DFT results

Ba₆Hf₃TaMoReO₁₈ [Pm]
functional: r2SCAN
largest atomic moment: 1.48 μB
magnetisation: 0.00 T
lead of parallel spins over the best other order: -77 meV per magnetic atom

Zr2IrSn [Pnma]
functional: r2SCAN
energy of formation: -0.69 eV per atom